First-principles data

[GLLB-SC] HfS2Br2 [C2/m]: calculated band gap = 2.83 eV
[r2SCAN] L12 VPt₃, gallium dopant on a vanadium site (Ga_V), 1 out of 8: average DOS within approximately ±0.4 eV of the Fermi level = 0.823 states/eV per atom, spin polarisation near the Fermi level = 56.13 %, M_tot per cell = 8.631 μB, largest local spin magnetic moment μ_spin = 1.754 μB
[r2SCAN] Pb₂ZrNbO₆ [R3m], silver dopant on a lead site (Ag_Pb) (site 1 of 2), 1 out of 8: lattice parameter along the a axis = 5.810 Å, c lattice constant = 14.31 Å, mean dopant–neighbour distance over the 3 closest atoms = 2.838 Å, ΔV_atom/V_atom = -1.018 %
[optPBE-vdW] BaNb₆AgO₉ [I2₁2₁2₁], dopants far apart (remark: doubtful: it includes the strain energy of another functional's geometry): E_int of the pair (< 0 for attraction) = 0.092 eV
[HSE06] aluminium nitride [F4̄3m], hafnium dopant on an aluminum site (Hf_Al), with 6.25% hafnium: calculated widest band gap in the vicinity of the Fermi level = 4.389 eV, calculated E_gap (HOMO-LUMO) = 0.000 eV; vs measured: undoped AlN (zincblende, F-43m): band gap = 5.4 eV (indirect)
[PBEsol] strontium aluminum niobate [Fm3̄m], ruthenium dopant on a niobium site (Ru_Nb), 1 out of 4: ΔE_sub = 6.82 eV
[r2SCAN] In₂GeTe₆ [C2/c] (remark: without LO-TO splitting): top zone-centre optical mode = 238 cm-1
[r2SCAN] Sc3FeIn3Ge2 [P-62m], (10-10) surface, 12.2 Å film: electron work function = 3.48 eV
[DSH] NaF3 [R-3m], Cl substituting for F (4-fold site), 1 in 24: calculated widest band gap in the vicinity of the Fermi level = 6.089 eV, calculated E_gap (HOMO-LUMO) = 6.089 eV
[HSEsol] CaLa₂ThN₄(100) [I4/mmm], 12.8 Å thick layer: ionization potential (IP) = 3.31 eV
[r2SCAN] NbMoAl₆(010) [C2/m], 3.9 Å thick layer: net magnetization = 0.07 μ_B/atom
[mBEEF] BaLa₂Co(112̄0) [P3̄m1], 8.1 Å thick layer: electron work function = 2.57 eV
[HSE12] AgInSTe(010) [Cc], 13.0 Å thick layer: electron affinity = 4.09 eV
[vdW-DF-C09] Sc4C2Bi [R-3m], W substituting for Sc (site 2 of 2), 25% W: average DOS within approximately ±0.4 eV of the Fermi level = 0.616 states/eV per atom
[r2SCAN] Mg₂FeTaO₆ [R3] (remark: not the ground state): largest local spin magnetic moment μ_spin = 3.996 μB
[HSE06] beta-dimagnesium silicate: formation enthalpy = -2.93 eV/atom; vs measured: formation enthalpy = -2142 kJ/mol (β, 298 K, assessed from calorimetry and phase equilibria)
[r2SCAN] Ti₂WNi [Fm3̄m], neutral nickel-on-tungsten antisite (Ni_W), 32-atom supercell: average DOS within approximately ±0.4 eV of the Fermi level = 0.730 states/eV per atom
[r2SCAN] Sr5BiAs2 [I4/mcm], neutral As vacancy, 32-atom cell, from the pure elements: ΔEf = 3.82 eV
[LDA] CaSi₂O₅ [P1̄], antimony dopant on a silicon site (Sb_Si) (site 5 of 5), 1 out of 8: calculated widest band gap in the vicinity of the Fermi level = 2.681 eV, calculated E_gap (HOMO-LUMO) = 0.221 eV
[PET-OMAD-S (machine-learned potential)] HfTa2C2 [Immm]: mean atomic volume = 13.4 Å3/atom
[PBEsol] barium divanadate(110) [C2/m], 18.5 Å thick layer: ionization potential (IP) = 5.73 eV
[PBEsol] CePtSi(100) [I4₁md], 4.1 Å thick layer: electron work function = 3.01 eV
[rev-vdW-DF2] ZrScCo₄Al₂ [P4/mmm] (remark: doubtful: it includes the strain energy of another functional's geometry): formation enthalpy = -0.47 eV/atom
[r2SCAN] TiVInC [P63mc], neutral C vacancy, 32-atom cell: spin polarisation near the Fermi level = 7.29 %, largest local spin magnetic moment μ_spin = 1.078 μB
[PBEsol] Y₆SiS₅ [C2/m], bismuth dopant on an yttrium site (Bi_Y) (site 1 of 2), 1 out of 18: average DOS within approximately ±0.4 eV of the Fermi level = 0.356 states/eV per atom
[optPBE-vdW] shcherbinaite (vanadia), antimony dopant on a vanadium site (Sb_V), 1 out of 8: ΔE_sub = 4.90 eV
[r2SCAN] ordered Pt₅In₀.₅Ga₂.₅ [P2/m]: mean atomic volume = 15.3 Å3/atom
[r2SCAN] Sr₂TiPbO₆ [P2₁/c], neutral missing oxygen atom (V_O) (site 3 of 3), relative to the pure elements, supercell of 40 atoms: ΔEf = 2.25 eV
[HSE06] HfTiMoNi, (110) film, about 9 Å thick: electron work function = 4.34 eV
[LDA] GeSiC [I4₁md]: average DOS within approximately ±0.2 eV of the Fermi level = 0.136 states/eV per atom
[HSE06] Ba₂ZnO₃ [C2/c]: calculated widest band gap in the vicinity of the Fermi level = 4.438 eV, calculated E_gap (HOMO-LUMO) = 4.438 eV
[r2SCAN] Ba₄SbBr₅(110) [C2/m], 19.0 Å thick layer: ionization potential (IP) = 4.02 eV